Simulation summary

When nitrogen diffusing interstitially in orthorhombic RhSi [Pnma] (at the highest saddle for diffusion in three dimensions, N next to 2 Si and 2 Rh) is calculated with DFT (r2SCAN), the lower vibrational energy ħω of N perpendicular to the migration path (host atoms fixed) is 70 meV and the upper local-mode energy ħω_⊥ of nitrogen transverse to the path (frozen host) is 83 meV. When N trapped at a vacancy in Hf [P63/mmc] (N next to 5 Hf) is calculated with DFT (r2SCAN), the energy quantum of the softest of the three localised nitrogen vibrations with the host held fixed is 52 meV, the second-lowest of the three local vibrational mode energies of N (host atoms fixed) is 63 meV and the highest of the three localised-mode energies of nitrogen (frozen host) is 63 meV. We ran DFT (r2SCAN) on the bound vacancy–nitrogen pair in cubic Cu [Fm-3m] (N next to 5 Cu) and found that its energy quantum of the softest of the three localised nitrogen vibrations with the host held fixed is 36 meV, its second-lowest of the three local vibrational mode energies of N (host atoms fixed) is 70 meV and its highest of the three localised-mode energies of nitrogen (frozen host) is 70 meV. When interstitial N in Co [P63/mmc] (ferromagnetic, most stable site, N next to 6 Co) is calculated with RPBE, the energy quantum of the softest of the three localised nitrogen vibrations with the host held fixed is 67 meV, the second-lowest of the three local vibrational mode energies of N (host atoms fixed) is 67 meV and the highest of the three localised-mode energies of nitrogen (frozen host) is 68 meV. We ran DFT (r2SCAN) on nitrogen diffusing interstitially in hexagonal Ru [P6<sub>3</sub>/mmc] (at the highest saddle for diffusion along [001], N next to 3 Ru) and found that its lower vibrational energy ħω of N perpendicular to the migration path (host atoms fixed) is 100 meV and its upper local-mode energy ħω_⊥ of nitrogen transverse to the path (frozen host) is 100 meV.